Computed values

Calculations on the (100) tetragonal ScFe₄As₂ surface in #136 (3.5 Å thick film) with LDA yield an E_vac − EF of 4.36 eV.
With PET-OMat-S (machine-learned potential), we obtain for Al4PAs3 in P3m1 a volume per atom of 22.8 Å^3/atom.
With MACE-MPA-0 (machine-learned potential), we obtain for the point defect Seᵢ (q = 0) in monoclinic TaSn₂S₄Se₂ in #12 (27-atom supercell, referenced to the pure elements) (remark: doubtful: it includes the strain energy of another functional's geometry) an energy of formation of 1.88 eV.
With MS-B86bl, we obtain for Zr3Ta2Ge3 in P63/mcm an electronic DOS in a window of about ±0.4 eV centered on the Fermi energy of 0.568 states/eV per atom.
With r2SCAN, we obtain for the point defect Ga_Ge in rhombohedral GeSi₆C in #160 (substitution level 1/4) an electronic DOS in a window of about ±0.4 eV centered on the Fermi energy of 0.117 states/eV per atom.
Calculations on the point defect Hg_Zn (site 1 of 2) in orthorhombic ordered Mg₀.₅Zn₀.₅O in #51 (substitution level 1/8) with r2SCAN yield a unit cell dimension a of 8.569 Å, a length of lattice vector b of 3.034 Å, a unit-cell parameter c of 6.055 Å, an average nearest-neighbor distance at the 6-coordinate dopant site of 2.296 Å and a volumetric strain based on volume per atom of 3.503 %.
With LDA, we obtain for a neutral Sb vacancy (site 3 of 4) in Ga5Al2Sb7 in P1 (28-atom cell, from the pure elements) (remark: doubtful: it includes the strain energy of another functional's geometry) an energy of formation of 3.44 eV.
With PBEsol, we obtain for rhombohedral La₈CoPd₃ in #166 a volume per atom of 29.3 Å^3/atom.
With PET-OMat-S (machine-learned potential), we obtain for the point defect Ni_Mg (q = 0) (next to 3 Hf, 1 Mg and 12 Ni) in monoclinic Mg₃HfNi₈ in #8 (36-atom supercell, referenced to the pure elements) an energy of formation of 0.58 eV.
Calculations on the (110) surface of MgZrNi2Bi2 in I-42d (10.9 Å film) with r2SCAN yield a surface energy σ of 1.24 J m-2.
Calculations on the (100) surface plane of tetragonal PuOF (plutonium oxyfluoride) in #129 (9.8 Å thick film) with HSE06 (remark: doubtful) yield an electron affinity χ of 1.13 eV.
With LDA, we obtain for the (010) monoclinic SnGe₄C surface in #8 (3.8 Å thick film) an electron affinity χ of 4.15 eV.
With HSE12s, we obtain for triclinic Zr₇As₄ in #2 an electronic DOS in a window of about ±0.4 eV centered on the Fermi energy of 0.532 states/eV per atom.
With r2SCAN+D3(BJ), we obtain for the point defect Nb_Ti in trigonal ZrTiSe₃Te in #156 (substitution level 1/4) a unit cell dimension a of 3.709 Å, a unit-cell parameter c of 12.60 Å, an average nearest-neighbor distance at the 6-coordinate dopant site of 2.706 Å and a volumetric strain based on volume per atom of -0.304 %.
Calculations on the (010) monoclinic YScMn₂CSi₂ surface in #8 (3.7 Å thick film) with r2SCAN yield an electronic DOS in a window of about ±0.2 eV centered on the Fermi energy of 0.459 states/eV per atom, a spin polarization P close to the Fermi level of -30.80 % and a largest on-site spin moment of 3.057 Bohr magnetons.
Calculations on the (112̄0) trigonal Ir₂Co₃Ag surface in #156 (5.3 Å thick film) with PBEsol yield a surface energy σ of 2.56 J m-2.
Calculations on the (100) tetragonal CdZn₂SSe₂ surface in #119 (8.0 Å thick film) with HSE06 yield a surface energy σ of 0.34 J m-2.
Calculations on the (10-10) surface of Y2RuIn3 in P63/mmc (5.0 Å film) with LDA yield an E_vac − EF of 3.55 eV.
With HSE06, we obtain for the (110) surface plane of cubic Sn (tin) in #205 (6.4 Å thick film) a calculated energy band gap of 0.00 eV. Experiment gives bulk Sn (α) a band gap of 0.0 eV (300 K, direct).
Calculations on Ag25Ge2 in Immm (close pair) with PET-OMat-S (machine-learned potential) yield a defect pairing energy (negative when pairing is favourable) of 0.028 eV.
With LDA, we obtain for the point defect S_As (q = 0) in monoclinic La₆As₂SeS₃ in #12 (36-atom host supercell) an electronic DOS in a window of about ±0.4 eV centered on the Fermi energy of 0.427 states/eV per atom.
With PBEsol, we obtain for the point defect V_Se (q = 0) (next to 2 Mg, 3 Na and 1 Zr) in monoclinic Na₂MgZrSe₄ in #10 (32-atom supercell, referenced to the pure elements) an energy of formation of 2.81 eV.
Calculations on monoclinic SrMg₃ZnO₅ in #8 with MACE-MPA-0 (machine-learned potential) yield a Debye temperature from elastic constants of 508.8 K.
With HSE06, we obtain for the point defect V_O (q = 0) (site 2 of 2) in rhombohedral LiFeTi₂O₆ in #146 (40-atom host supercell) (remark: not the ground state) a calculated HOMO-LUMO gap of 0.726 eV, a total spin magnetic moment of the cell of 18 Bohr magnetons and a largest on-site spin moment of 4.151 Bohr magnetons.